DFT results

r²SCAN gives CoAu2AlO4 (R-3m) an E_f of -1.51 eV/atom.
r²SCAN gives Y2Zr3Rh2 (C2/c) an E_f of -0.47 eV/atom.
r²SCAN gives Sr3CaAl2Ir2SbAsO6 (P4mm) an E_f of -2.38 eV/atom.
r²SCAN gives Ca6Mg(CO3)7 (R-3) an E_f of -2.40 eV/atom.
r2SCAN+rVV10 gives Ba2InNbO6 (P4mm) an E_f of -2.96 eV/atom.
r2SCAN+rVV10 gives Cs2SiTe3 (C2/m) an E_f of -0.84 eV/atom.
r2SCAN+rVV10 gives Ta5Se8 (Pmma) an E_f of -0.91 eV/atom.
r2SCAN+rVV10 gives Na2ThAs2 (P-3m1) an E_f of -1.03 eV/atom.
GGA-PBEsol predicts that Al2SiO5 (I41/amd) has an E_f of -2.99 eV/atom. Measurements on Al2SiO5 (sillimanite, Pnma) find a formation enthalpy of -2587.8 kJ/mol (298 K).
r2SCAN+rVV10 predicts that half-Heusler LiInSi has an E_f of -0.20 eV/atom.
r²SCAN predicts that TbVB4 (Pbam) has an E_f of -0.77 eV/atom.
r2SCAN+rVV10 predicts that AgInSnSe4 (I-4) has an E_f of -0.47 eV/atom.
r²SCAN gives Nb8V2Tc4O7 (P4/mmm) an E_f of -1.51 eV/atom.
r²SCAN predicts that Sc3GeSe2 (Immm) has an E_f of -1.60 eV/atom.
r2SCAN+rVV10 gives HgS (C2/c) an E_f of -0.21 eV/atom. In experiments on HgS (cinnabar (red), P3121), the formation enthalpy is -0.3014 eV/atom.
r2SCAN+rVV10 gives La4BiPdSe3 (R3m) an E_f of -1.70 eV/atom.
r²SCAN predicts that 6H-GaN (P6_3mc) has an E_f of -0.65 eV/atom.
HSEsol predicts that Pb4CuSe4I (P3m1) has an E_f of -0.53 eV/atom.
HSE predicts that K3B2As3 (Cmcm) has an E_f of -0.25 eV/atom.
r²SCAN predicts that SnBrF (Pna2_1) has an E_f of -1.64 eV/atom.
r²SCAN predicts that NaAgIn2Se4 (R-3m) has an E_f of -0.74 eV/atom.
r2SCAN+rVV10 predicts that Nb2Co2InBi (I-42d) has an E_f of -0.06 eV/atom.
r²SCAN predicts that Re3TcRu2B9 (P3m1) has an E_f of -0.41 eV/atom.
GGA-PBEsol gives Sc2NbMo2C4H (R3m) an E_f of -0.50 eV/atom.
r²SCAN gives LuHfC2 (R-3m) an E_f of -0.69 eV/atom.
r²SCAN predicts that Lu2Y (P6/mmm) has an E_f of 0.10 eV/atom.
r2SCAN+rVV10 predicts that Fe2Se3S (Pmn21) has an E_f of -0.38 eV/atom.
r²SCAN gives alpha-SnSe (Pnma) an E_f of -0.46 eV/atom. Measurements on it find a formation enthalpy of -94.1 kJ/mol (298 K).
r²SCAN predicts that BaZn3O4 (Cmcm) has an E_f of -1.91 eV/atom.
GGA-PBEsol predicts that TiMoN2 (Pmmn) has an E_f of -1.22 eV/atom.
r²SCAN gives Hf3TaN4 (Pm-3m) an E_f of -1.65 eV/atom.
r²SCAN gives WCo2 (I4/mmm) an E_f of 0.14 eV/atom.